DFT (r2SCAN) predicts that CaAgTe<sub>2</sub> (#12) has a formation energy of -0.9 eV/atom.
DFT (r2SCAN) predicts that HfZrFe4 (F-43m) has a formation energy of -0.2 eV/atom.
DFT-PBEsol gives Ti4Mn3Ga (Im-3m) a formation energy of -0.3 eV/atom.
r2SCAN+rVV10 gives YScTe<sub>3</sub> (#70) a formation energy of -1.5 eV/atom.
r2SCAN+rVV10 gives MgIrAs<sub>2</sub>Se<sub>6</sub> (#29) a formation energy of -0.4 eV/atom.
DFT (r2SCAN) gives K<sub>2</sub>ReCl<sub>2</sub>F<sub>4</sub> (#36) a formation energy of -2.4 eV/atom.
DFT (r2SCAN) predicts that Mo4C (P4/nmm) has a formation energy of 0.0 eV/atom.
DFT (r2SCAN) predicts that CoPdAs (#189) has a formation energy of -0.2 eV/atom.
DFT (r2SCAN) predicts that Ca<sub>2</sub>MgS<sub>3</sub> (#12) has a formation energy of -2.2 eV/atom.
r2SCAN+rVV10 gives Ti<sub>2</sub>Ni<sub>4</sub>P<sub>3</sub> (#11) a formation energy of -1.0 eV/atom.
DFT (r2SCAN) gives SrMg<sub>2</sub>O<sub>3</sub> (#71) a formation energy of -2.9 eV/atom.
DFT (r2SCAN) gives Pt2HfAl (Fm-3m) a formation energy of -1.1 eV/atom.